{"compound": "N_O defect in melt-quenched amorphous InGaZnO4 (quench rate: 270 K/ps)", "system": "fourfold O site in the pristine host, with Ga at 1.88 Å, In at 2.08 and 2.36 Å, and Zn at 2.28 Å", "method": "HISS", "remark": "a learned potential made the glass; not checked against measurements, and a related check on crystals missed; a single hole may be bound too weakly; one site in one model; includes a lasting rearrangement of the glass", "transition level below conduction band (+1/0) [eV]": 1.86, "transition level above valence band (+1/0) [eV]": 1.64}